First-principles data

ScGa2N3 (space group No. 44), on the lattice of ScIn2N3 by r²SCAN → mean distance to the nearest neighbour 2.103 Å, mean distance from the Ga site to its 4 nearest neighbours 2.115 Å
MgAs2 (space group No. 98), on the lattice of CdAs2 by r²SCAN → mean distance to the nearest neighbour 2.550 Å, mean distance from the Mg site to its 4 nearest neighbours 2.720 Å
ε-Ni3N, +2.4% biaxial strain in the (10-10) plane, other dimensions held by r²SCAN → mean distance to the nearest neighbour 1.881 Å, shortest distance from Ni to its first shell of neighbours 1.881 Å, longest distance from Ni to its first shell of neighbours 1.893 Å
Y3Sc2Ga2N7 (space group No. 139), on the lattice of Y3Sc2In2N7 by HSE06 → mean distance to the nearest neighbour 2.199 Å, mean distance from the Ga site to its 6 nearest neighbours 2.316 Å
perovskite KZnF3, +3% biaxial strain in the (001) plane, other dimensions held by r²SCAN → mean distance to the nearest neighbour 2.226 Å, shortest distance from Zn to its first shell of neighbours 2.025 Å, longest distance from Zn to its first shell of neighbours 2.086 Å
Ga3AlBP5 (space group Imm2), on the lattice of Ga3AlBAs5 by r²SCAN → mean distance to the nearest neighbour 2.366 Å, mean distance from the P site to its 4 nearest neighbours 2.387 Å
Ti4C2SbTe (space group No. 187), on the lattice of Hf4C2SbTe by r²SCAN → mean distance to the nearest neighbour 2.458 Å, mean distance from the Ti site to its 3 nearest neighbours 2.263 Å
W3MoS3Se5 (space group No. 156), +2% biaxial strain in the (0001) plane, other dimensions held by r2SCAN+D3(BJ) → mean distance to the nearest neighbour 2.482 Å, shortest distance from Se to its first shell of neighbours 2.527 Å, longest distance from Se to its first shell of neighbours 2.539 Å
Ti2PtS4Se2 (space group P3m1), on the lattice of Hf2PtS4Se2 by r2SCAN+D3(BJ) → mean distance to the nearest neighbour 2.475 Å, mean distance from the Ti site to its 6 nearest neighbours 2.503 Å
Zr2Si3C5 (space group No. 119), on the lattice of Ti2Si3C5 by r²SCAN → mean distance to the nearest neighbour 1.923 Å, mean distance from the Zr site to its 4 nearest neighbours 2.091 Å
LiMoOsGa (space group F-43m), on the lattice of LiMoOsAl by r²SCAN → mean distance to the nearest neighbour 2.615 Å, mean distance from the Ga site to its 8 nearest neighbours 2.615 Å